Simulation summary

- dysprosium oxide telluride [#139], -0.75% biaxial strain in the (001) plane: GGA-PBE strain normal to the (001) plane 0.513 %